Calculated properties

short-circuited Pt(111)/wurtzite Al0.67Sc0.33N(0001)/Pt(111) capacitor, 8 cation planes thick, ordered alloy with zigzag chains of the rarer cation, fcc Pt strained to fit the film, abrupt single-domain model, with Ti in place of the metal of the electrode's first plane at its top interface, polarized toward the top interface by TASK on r2SCAN+rVV10 geometries (remark: not checked against measurements; an electrode reconstructed) → top-interface electron barrier change from the unmodified interface -1.51 eV
shorted metal-ferroelectric-metal structure of Pca2_1 Hf0.5Zr0.5O2(111) with Ru(0001) as top and bottom electrodes, 6 cation planes thick, ordered alloy, hcp Ru strained to fit the film, abrupt single-domain model, polarization counted from cubic fluorite, with Al in place of the metal of the electrode's first plane at its top interface, polarized away from the top interface by PBEsol on r2SCAN+rVV10 geometries (remark: not checked against measurements) → top-interface electron barrier change from the unmodified interface -0.62 eV